Computed values

Compound, Space group, Method, Result
Zr₄AlGe, I422, DFT-r2SCAN, modulus of the aluminum nuclear quadrupole coupling e²Qq/h 11.6 MHz; highest pure quadrupole resonance frequency of aluminum 3.48 MHz; EFG Vzz (Ge) 6.30 ×10²¹ V/m²; quadrupole asymmetry parameter for germanium 0.00; modulus of the germanium nuclear quadrupole coupling e²Qq/h 29.9 MHz; highest pure quadrupole resonance frequency of germanium 4.98 MHz
InAlN2, Pna21, DFT-r2SCAN, modulus of the aluminum nuclear quadrupole coupling e²Qq/h 1.21 MHz; highest pure quadrupole resonance frequency of aluminum 0.348 MHz
SrMg3In4, P4/mmm, DFT-r2SCAN, modulus of the indium nuclear quadrupole coupling e²Qq/h 48.6 MHz; highest pure quadrupole resonance frequency of indium 7.48 MHz
NaBa₃SbS₆, R-3c, r²SCAN+rVV10, modulus of the barium nuclear quadrupole coupling e²Qq/h 44.5 MHz; highest pure quadrupole resonance frequency of barium 22.3 MHz; EFG Vzz (Sb) -0.34 ×10²¹ V/m²; quadrupole asymmetry parameter for antimony 0.00; modulus of the antimony nuclear quadrupole coupling e²Qq/h 4.43 MHz; highest pure quadrupole resonance frequency of antimony 1.33 MHz
Ra₂InO₃Cl, P4/nmm, DFT-r2SCAN, modulus of the chlorine nuclear quadrupole coupling e²Qq/h 3.13 MHz; highest pure quadrupole resonance frequency of chlorine 1.57 MHz
Ag₂(NO₃)Br, Pnma, DFT-r2SCAN, modulus of the bromine nuclear quadrupole coupling e²Qq/h 32.5 MHz; highest pure quadrupole resonance frequency of bromine 18.1 MHz
pyrochlore gadolinium titanate, -, DFT-r2SCAN, modulus of the titanium nuclear quadrupole coupling e²Qq/h 22.0 MHz; highest pure quadrupole resonance frequency of titanium 4.71 MHz
ScAm₂TaO₇, Imma, DFT-r2SCAN, modulus of the tantalum nuclear quadrupole coupling e²Qq/h 2202 MHz; highest pure quadrupole resonance frequency of tantalum 466 MHz
ScZrAg, Cmcm, DFT-r2SCAN, modulus of the zirconium nuclear quadrupole coupling e²Qq/h 31.6 MHz; highest pure quadrupole resonance frequency of zirconium 9.10 MHz; EFG Vzz (Ag) -1.92 ×10²¹ V/m²; quadrupole asymmetry parameter for silver 0.15
CaMgRh, P-62m, DFT-r2SCAN, modulus of the magnesium nuclear quadrupole coupling e²Qq/h 3.81 MHz; highest pure quadrupole resonance frequency of magnesium 1.14 MHz
Na₂CuCoF₆, P2₁/c, r²SCAN+U, modulus of the copper nuclear quadrupole coupling e²Qq/h 122 MHz; highest pure quadrupole resonance frequency of copper 68.7 MHz; EFG Vzz (Co) 9.39 ×10²¹ V/m²; quadrupole asymmetry parameter for cobalt 0.48; modulus of the cobalt nuclear quadrupole coupling e²Qq/h 95.4 MHz; highest pure quadrupole resonance frequency of cobalt 20.0 MHz
Au₂SbS₂, C2/m, r²SCAN+rVV10, modulus of the sulfur nuclear quadrupole coupling e²Qq/h 12.3 MHz; highest pure quadrupole resonance frequency of sulfur 6.66 MHz
Ca₂Zn₆Al, P-3m1, DFT-r2SCAN, modulus of the zinc nuclear quadrupole coupling e²Qq/h 5.46 MHz; highest pure quadrupole resonance frequency of zinc 1.62 MHz; EFG Vzz (Al) 0.49 ×10²¹ V/m²; quadrupole asymmetry parameter for aluminum 0.00; modulus of the aluminum nuclear quadrupole coupling e²Qq/h 1.73 MHz; highest pure quadrupole resonance frequency of aluminum 0.519 MHz
PdZrTe2, P21/c, r²SCAN+rVV10, modulus of the zirconium nuclear quadrupole coupling e²Qq/h 32.3 MHz; highest pure quadrupole resonance frequency of zirconium 8.78 MHz
La₂AsTe, R-3m, r²SCAN+rVV10, modulus of the arsenic nuclear quadrupole coupling e²Qq/h 7.22 MHz; highest pure quadrupole resonance frequency of arsenic 3.61 MHz; EFG Vzz (Te) 0.51 ×10²¹ V/m²; quadrupole asymmetry parameter for tellurium 0.00
Y₂Fe₂Al, Immm, DFT-r2SCAN, modulus of the aluminum nuclear quadrupole coupling e²Qq/h 11.0 MHz; highest pure quadrupole resonance frequency of aluminum 3.25 MHz
Ba2GaAlTe5, Cmc21, r²SCAN+rVV10, modulus of the aluminum nuclear quadrupole coupling e²Qq/h 2.54 MHz; highest pure quadrupole resonance frequency of aluminum 0.674 MHz
K₃Sb₇O₉S₃, P6₃, DFT-r2SCAN, modulus of the sulfur nuclear quadrupole coupling e²Qq/h 20.6 MHz; highest pure quadrupole resonance frequency of sulfur 10.3 MHz
C₈H₁₆B₂CaN₄, Ccce, r²SCAN+rVV10, modulus of the boron nuclear quadrupole coupling e²Qq/h 0.501 MHz; highest pure quadrupole resonance frequency of boron 0.283 MHz; EFG Vzz (N) -9.25 ×10²¹ V/m²; quadrupole asymmetry parameter for nitrogen 0.44; modulus of the nitrogen nuclear quadrupole coupling e²Qq/h 4.57 MHz; highest pure quadrupole resonance frequency of nitrogen 3.93 MHz
La3O3Se, R-3, DFT-r2SCAN, modulus of the oxygen nuclear quadrupole coupling e²Qq/h 0.689 MHz; highest pure quadrupole resonance frequency of oxygen 0.201 MHz; EFG Vzz (Se) 2.84 ×10²¹ V/m²; quadrupole asymmetry parameter for selenium 0.00
Mn2CrTaO6, R3, r²SCAN+U, modulus of the tantalum nuclear quadrupole coupling e²Qq/h 60.0 MHz; highest pure quadrupole resonance frequency of tantalum 12.9 MHz
KMn(HCO₂)₃, C2/c, r²SCAN+U, modulus of the manganese nuclear quadrupole coupling e²Qq/h 12.0 MHz; highest pure quadrupole resonance frequency of manganese 3.59 MHz
PdAu₃Zn, P-1, DFT-r2SCAN, modulus of the zinc nuclear quadrupole coupling e²Qq/h 4.93 MHz; highest pure quadrupole resonance frequency of zinc 1.46 MHz
SrCaAl₂Si₂, P-3m1, DFT-r2SCAN, modulus of the calcium nuclear quadrupole coupling e²Qq/h 0.517 MHz; highest pure quadrupole resonance frequency of calcium 0.111 MHz; EFG Vzz (Al) 0.43 ×10²¹ V/m²; quadrupole asymmetry parameter for aluminum 0.00; modulus of the aluminum nuclear quadrupole coupling e²Qq/h 1.54 MHz; highest pure quadrupole resonance frequency of aluminum 0.462 MHz